compound, symmetry, case, observed, method, remark, electron work function [eV]
Cu (copper), -, "film, in (111) orientation,, thickness ~8 Å, Pd replacing the outermost Cu atoms", -, DFT-r2SCAN, doubtful, 5.03
CrN₃Ti₂(110) surface, I4/mmm, d_slab = 6.3 Å, -, DFT (LDA), -, 3.49
B2 AuMg, Pm-3m, "(110) surface, 13.8 Å film", -, DFT-PBEsol, -, 4.12
Ag₃In, -, "film, in (101̄0) orientation,, thickness ~8 Å, Au replacing the outermost In atoms", -, DFT (LDA), -, 4.97
Ni, Fm-3m, "(111) surface, 4.0 Å film", work function 5.2 eV ((111) face), DFT-PBE, -, 4.98
C₂NbTa(110) surface, P4/mmm, d_slab = 11.2 Å, -, DFT-PBEsol, -, 3.64
Te, Pm-3m, "(001) surface, 12.8 Å film", "Te (hexagonal, P3121): work function 4.95 eV", DFT (LDA), -, 4.97
SeSn₃Te₂(010) surface, C2/m, d_slab = 6.6 Å, -, DFT-r2SCAN, -, 4.26
CrHf2CN2, P3m1, "(11-20) surface, 7.9 Å film", -, DFT-PBEsol, -, 3.51
HfS₂Se₂Sn, Pm, "two-dimensional crystal, thickness 1 layer", -, DFT (LDA), doubtful, 6.02
MnP-type chromium phosphide(010) surface, Pnma, d_slab = 7.5 Å, -, DFT-PBE, doubtful, 4.51
NbSSe, P3m1, "two-dimensional crystal, 4 ML", -, DFT (LDA), doubtful, 5.21
GeTe (germanium telluride), -, "film, in (112̄0) orientation,, thickness ~10 Å, Cd replacing the outermost Ge atoms", -, DFT (LDA), -, 4.83
N₃NbTiZr(010) surface, Imm2, d_slab = 4.4 Å, -, DFT-PBEsol, -, 2.41
C₂NiY(010) surface, Amm2, d_slab = 4.5 Å, -, DFT-r2SCAN, -, 4.02
TiVO4, Cmmm, "(010) surface, 9.8 Å film", -, DFT-PBEsol, -, 5.27
WGe₂ (tungsten digermanide), I4/mmm, "(100) surface plane, d_slab = 8.4 Å", -, DFT-PBEsol, -, 4.57
AgAl, -, "film, in (112̄0) orientation,, thickness ~9 Å, In replacing the outermost Al atoms", -, PBE+D3(BJ), -, 3.88
PbSnSe3, P3m1, "sheet, 3 layers", -, rev-vdW-DF2, doubtful, 5.89
MoTaW(010) surface, Fmm2, d_slab = 11.5 Å, -, DFT-PBE, -, 4.65
MoW₃(010) surface, Cmmm, d_slab = 6.7 Å, -, r2SCAN+SOC, -, 4.87
CN₂Nb₂Ta(001) surface, Immm, d_slab = 18.9 Å, -, rev-vdW-DF2, -, 3.82
GeSb2Se2Te2, -, "neutral Sb-on-Ge antisite in a sheet, 28-atom cell", -, rVV10, doubtful, 5.17
α-molybdenum disilicide(001) surface, -, d_slab = 7.8 Å, MoSi2 (I4/mmm): work function 4.5 eV (approximate mid-value of reported values), DFT-PBEsol, -, 4.46
GeIn₂Te₄, R3̄m, "two-dimensional crystal, thickness 1 layer", -, rev-vdW-DF2, -, 5.37
Ag₂Au(0001) surface, P3̄m1, d_slab = 7.2 Å, -, DFT-PBE, -, 4.60
Ru3Co, C2/m, "(001) surface, 4.6 Å film", -, DFT (LDA), -, 5.01
Hf₂Pt₂S₃SeTe₄, -, two-dimensional crystal, -, DFT-PBE, doubtful, 4.43
NiCu, Pm-3m, "(110) surface, 4.0 Å film", -, DFT-PBE, -, 4.92
AlN₂Nb(112̄0) surface, R3̄m, d_slab = 8.7 Å, -, DFT-PBEsol, -, 3.64
AuCuAl4, Cmme, "(110) surface, 6.6 Å film", -, DFT-PBEsol, -, 4.60
fcc calcium(110) surface, Fm3̄m, d_slab = 9.6 Å, Ca (Fm-3m): work function 2.8 eV (polycrystal), DFT-PBEsol, -, 2.87